Calculated properties

* LuAlH6 (R-3m), at 6 GPa: r2SCAN+D4 volume 7.4 Å³/atom